Crystal	Symmetry	System	expt.	Theory	Remark	Result
V2WMo2(10-11)	R-3m	7.2 Å thin film	-	PBEsol	-	mean density of states in a window of roughly ±0.2 eV centred on E_F 1.129 states/eV per atom
Li2NbF6(10-11)	P-31m	12.5 Å thin film	-	HSE06	-	mean density of states in a window of roughly ±0.2 eV centred on E_F 0.515 states/eV per atom
Ti3Nb2Ru5	P4/mmm	-	-	SOGGA	-	mean density of states in a window of roughly ±0.2 eV centred on E_F 0.687 states/eV per atom
TaPtSe5	Cmcm	2D sheet, 2-layer slab	-	r2SCAN	-	mean density of states in a window of roughly ±0.2 eV centred on E_F 0.213 states/eV per atom
ZrTiN2	C2/m	(010) surface, 4.7 Å film	-	optB88-vdW	-	mean density of states in a window of roughly ±0.2 eV centred on E_F 0.613 states/eV per atom
ScAgGe	P-62m	-	-	LDA	-	mean density of states in a window of roughly ±0.2 eV centred on E_F 0.192 states/eV per atom
Ti2CoIn(100)	C2/m	6.2 Å thin film	-	HSEsol	-	mean density of states in a window of roughly ±0.2 eV centred on E_F 0.419 states/eV per atom
Ca2Ir2Ga(100)	Immm	4.0 Å thin film	-	TM	-	mean density of states in a window of roughly ±0.2 eV centred on E_F 0.877 states/eV per atom
MgY2Cu2	P4/mbm	(100) surface, 7.6 Å film	-	HISS+SOC	doubtful	mean density of states in a window of roughly ±0.2 eV centred on E_F 0.648 states/eV per atom
TiPd2Sn	I4/mmm	-	-	rev-vdW-DF2	-	mean density of states in a window of roughly ±0.2 eV centred on E_F 0.545 states/eV per atom; Fermi velocity averaged over the Fermi surface 2.939 10⁵ m/s
PuSb	Fm-3m	-	ordered moment 0.63 μB (for Pu)	HSE06	doubtful: the cells may be in different spin or electronic states, so their differences needn't come from the stated change	mean density of states in a window of roughly ±0.2 eV centred on E_F 1.373 states/eV per atom; spin polarization ratio near the Fermi energy 88.48 %; largest local magnetic moment (spin contribution) 5.007 Bohr magnetons
Pd8Cu(110)	I4/mmm	17.3 Å thin film	-	HISS	-	mean density of states in a window of roughly ±0.2 eV centred on E_F 0.755 states/eV per atom
BaLaBi	I4/mmm	-	-	MS-PBEl	-	mean density of states in a window of roughly ±0.2 eV centred on E_F 1.114 states/eV per atom
MnPtGe	P-6m2	(11-20) surface, 6.4 Å film	-	HSE06	-	mean density of states in a window of roughly ±0.2 eV centred on E_F 0.336 states/eV per atom; spin polarization ratio near the Fermi energy 14.96 %; largest local magnetic moment (spin contribution) 4.346 Bohr magnetons
BaPtZn3(010)	Cmc21	6.0 Å thin film	-	PBEsol	-	mean density of states in a window of roughly ±0.2 eV centred on E_F 0.572 states/eV per atom
Hf2NbGa(110)	P4/mmm	12.1 Å thin film	-	PBEsol	-	mean density of states in a window of roughly ±0.2 eV centred on E_F 1.136 states/eV per atom